First-principles data

1. Mo substituted at the Cu position in non-crystalline Cu50Zr50, mean over sites: RPBE on r2SCAN geometries (remark: not checked against measurements; a learned potential made the glass) E_f of the substitutional defect relative to bulk Mo and bulk Cu 0.75 eV
2. Ni in place of one Rh atom 5.2 Å below the Rh(110) surface: BEEF-vdW on rescaled rev-vdW-DF2 geometries (remark: the same calculation in rev-vdW-DF2 missed its lab check on pure metals) substitutional formation energy referenced to ferromagnetic solid Ni and to solid Rh 0.14 eV
3. substitutional Br at the Sc site 2.6 Å below the Al/Sc-terminated Al3Sc(111) surface, Br relaxes off the site: RPBE on rescaled rev-vdW-DF2 geometries (remark: the same calculation in rev-vdW-DF2 missed its lab check on pure metals) substitution energy ΔE_sub (Br source: HBr gas minus 0.5 H2, Sc sink: solid Sc) 3.53 eV, E_seg (vs. equivalent site 4.9 Å deep, negative when this site is preferred) -1.36 eV
4. I in place of one Si atom 0.3 Å below the Si-terminated C49-TiSi2(021) surface, axes a < c < b, I relaxes off the site: RPBE on rescaled rev-vdW-DF2 geometries (remark: the same calculation in rev-vdW-DF2 missed its lab check on pure metals; the real surface would probably be partly covered by its own adatoms) substitution energy ΔE_sub (I source: HI gas minus 0.5 H2, Si sink: solid Si) -0.65 eV, E_seg (vs. equivalent site 5.1 Å deep, negative when this site is preferred) -4.34 eV
5. F_Si in ZrSi2(021) (Si-terminated, top-plane site), axes c < a < b, F relaxes off the site: RPBE on rescaled rev-vdW-DF2 geometries (remark: the same calculation in rev-vdW-DF2 missed its lab check on pure metals) substitution energy ΔE_sub (F source: HF gas minus 0.5 H2, Si sink: solid Si) -1.37 eV, E_seg (vs. equivalent site 5.6 Å deep, negative when this site is preferred) -2.86 eV
6. F in place of one Si atom 1.5 Å below the Si-terminated IrSi(011) surface, axes b < a < c: rev-vdW-DF2 (remark: this method missed its lab check on pure metals; metastable, as a structure with a displaced host atom lies over 1 eV lower) substitution energy ΔE_sub (F source: HF gas minus 0.5 H2, Si sink: solid Si) 4.20 eV, E_seg (vs. equivalent site 4.5 Å deep, negative when this site is preferred) -0.18 eV
7. Ru substituting for one W atom at a depth of 1.2 Å in Si-terminated tetragonal WSi2(112): r2SCAN+rVV10 on rescaled rev-vdW-DF2 geometries (remark: the same calculation in rev-vdW-DF2 missed its lab check on pure metals) substitutional energy of Ru at the W site (μ_Ru and μ_W from the pure solids) -0.79 eV, E_seg (vs. equivalent site 5.1 Å deep, negative when this site is preferred) -0.39 eV
8. W(100) with one W atom 4.6 Å below the surface replaced by Ga: rev-vdW-DF2 (remark: this method missed its lab check on pure metals) substitution energy of Ga for W (Ga referenced to gas-phase GaH3 minus 3/2 H2, W to solid W) -0.39 eV
9. W substituting for one Si atom at a depth of 2.5 Å in Si-terminated tetragonal MoSi2(112): r2SCAN+rVV10 on rescaled rev-vdW-DF2 geometries (remark: the same calculation in rev-vdW-DF2 missed its lab check on pure metals) substitutional energy of W at the Si site (μ_W and μ_Si from the pure solids) 2.28 eV, E_seg (vs. equivalent site 4.4 Å deep, negative when this site is preferred) -0.45 eV
10. Hf_Si in NiSi2(111) (Si-terminated, top-plane site): RPBE on rescaled rev-vdW-DF2 geometries (remark: the same calculation in rev-vdW-DF2 missed its lab check on pure metals) substitutional energy of Hf at the Si site (μ_Hf and μ_Si from the pure solids) 0.53 eV, E_seg (vs. equivalent site 4.6 Å deep, negative when this site is preferred) 0.46 eV
11. Ga in place of one Mo atom 2.1 Å below the Mo(110) surface: BEEF-vdW on rescaled rev-vdW-DF2 geometries (remark: the same calculation in rev-vdW-DF2 missed its lab check on pure metals) substitution energy of Ga for Mo (Ga referenced to gas-phase GaH3 minus 3/2 H2, Mo to solid Mo) -1.27 eV, E_seg (vs. equivalent site 4.4 Å deep, negative when this site is preferred) 0.16 eV
12. stepped Ir(211) slab with one W-for-Ir substitution in its topmost atomic plane: rev-vdW-DF2 (remark: this method missed its lab check on pure metals) substitutional energy of W at the Ir site (μ_W and μ_Ir from the pure solids) -0.33 eV, E_seg (vs. equivalent site 4.6 Å deep, negative when this site is preferred) 0.75 eV